Q: What does ωB97M-V//ωB97X-D3(BJ) give for the gas-phase dissociation GaMe(NH2)2 → Ga(NH2)2 + CH3 (remark: not checked against measurements)?
A: The bond dissociation energy at 0 K is 3.38 eV.

Q: What does ωB97M-V//ωB97X-D3(BJ) give for GeH2Br2 → GeHBr2 + H (gas phase) (remark: not checked against measurements)?
A: The bond dissociation energy at 0 K is 3.30 eV.

Task: estimate the B2GP-PLYP-D3(BJ)//ωB97X-D3(BJ) result for the gas-phase dissociation GaH2(OEt) → GaH(OEt) + H (remark: not checked against measurements).
Answer: bond dissociation energy at 0 K 3.30 eV

Q: What does PBE0-D3(BJ)//ωB97X-D3(BJ) give for the gas-phase dissociation WCp(CO)2(NO) → WCp(CO)(NO) + CO (remark: not checked against measurements; a ground state's spin is unsure)?
A: The bond dissociation energy at 0 K is 2.82 eV.

Q: What does ωB97M-V//ωB97X-D3(BJ) give for the gas-phase dissociation SiH2Et2 → SiH2Et + C2H5 (remark: not checked against measurements)?
A: The bond dissociation energy at 0 K is 3.69 eV.

Task: estimate the B2GP-PLYP-D3(BJ)//ωB97X-D3(BJ) result for the gas-phase dissociation SbMe2(SMe) → SbMe2 + SMe (remark: not checked against measurements).
Answer: bond dissociation energy at 0 K 2.53 eV

Task: estimate the PBE0-D3(BJ)//ωB97X-D3(BJ) result for the gas-phase dissociation SiCpCl → SiCl + Cp (remark: not checked against measurements).
Answer: bond dissociation energy at 0 K 3.19 eV

Q: What does CCSD(T)//ωB97X-D3(BJ) give for the gas-phase dissociation W(NtBu) → W + NtBu (remark: not checked against measurements; some of this molecule's thresholds have a large triples correction; a ground state's spin is unsure)?
A: The bond dissociation energy at 0 K is 5.57 eV.